Simulation summary

fluorinated monoclinic HfO2(001), with 7.6 bridging F per nm², C atom (bonded to 3 H and C; C-C 1.53 Å) of intact adsorbed ZnEt2, coverage 0.95 per nm² by HSE06 ΔSCF on r²SCAN+rVV10 geometries (remark: its lab check passed, but had no case like this; one of several forms of this termination; the surface is metastable, as it has a lower form) → C 1s core ionization energy (relative to the vacuum level of the surface with no adsorbate, calibrated using one experimental peak) 290.11 eV
clean rutile TiO2(110) surface, ligand transfer O* + PCl3 → O-PCl2* + Cl*, which hands Cl to a top Ti atom (originally bonded to 5 O), 1.15 nm² surface cell by rev-vdW-DF2//r²SCAN+rVV10 (remark: not checked against measurements; sensitive to the slab's thickness) → reaction energy relative to the separated reactants, at the most favorable site found -1.82 eV